Computed values

Calculations on CsGdS₂ [P6₃/mmc, #194] with HSE06 yield a magnetic moment of 1.75 Bohr magnetons per atom.
Calculations on RuNi₃Cu₄ [Cmm2, #35] with vdW-DF-C09 yield a magnetic moment of 0.13 Bohr magnetons per atom.
Calculations on chromium titanium aluminum carbide (TiCr₂AlC₂) [P6₃/mmc, #194] with LDA yield a magnetic moment of 0.00 Bohr magnetons per atom.
With LDA, we obtain for nickel (Ni) [Fm3̄m, #225] (uniaxial strain ∥ [111]: +1.5%) a magnetic moment of 0.58 Bohr magnetons per atom. As measured, unstrained Ni (Fm-3m) has a saturation moment per atom of 0.605 μB (0 K, absolute saturation).
With SCAN+rVV10, we obtain for K4NiO4 [C2/m] a magnetic moment of 0.22 Bohr magnetons per atom.
With r2SCAN, we obtain for IrCo [Pm3̄m, #221] (same cell size and shape as IrAl) a magnetic moment of 1.67 Bohr magnetons per atom.
Calculations on IrCo5Ag2 [Amm2] (-1% uniaxial strain along [001]) with r2SCAN yield a magnetic moment of 1.35 Bohr magnetons per atom.
Calculations on GaMnRh2 [P4/mmm] with SCAN yield a magnetic moment of 1.07 Bohr magnetons per atom.
With TASK, we obtain for CoNi2Pd [P4/mmm] (on the lattice of CoPt2Pd) a magnetic moment of 0.98 Bohr magnetons per atom.
With r2SCAN, we obtain for W₃VCrN₅ [R3m, #160] (at 1.5 gigapascals) (remark: not the ground state) a magnetic moment of 0.49 Bohr magnetons per atom.
With PBEsol, we obtain for Mn4FeIr3 [I4/mmm] a magnetic moment of 1.85 Bohr magnetons per atom.
Calculations on Fe₂Rh₈Zn₂SnPb₃ [I4/mmm, #139] (uniaxial strain ∥ [001]: +0.8%) with HSE06 (remark: doubtful: the run may have ended in a false, metastable or unconverged electronic or spin state) yield a magnetic moment of 0.54 Bohr magnetons per atom.
Calculations on PbMn₂Cl₆ [P3̄1m, #162] with RS-DDH yield a magnetic moment of 1.11 Bohr magnetons per atom.
With PBEsol+SOC, we obtain for HfV2N [Cmmm] (on the lattice of HfTi2N) a magnetic moment of 0.15 Bohr magnetons per atom.
With BEEF-vdW, we obtain for Ta₂VSnSe₈ [P3m1, #156] (uniaxial strain ∥ [112̄0]: -3%) a magnetic moment of 0.09 Bohr magnetons per atom.
Calculations on MnFe₄Co₂Pt [I4/mmm, #139] with rMS-RPBEl yield a magnetic moment of 2.29 Bohr magnetons per atom.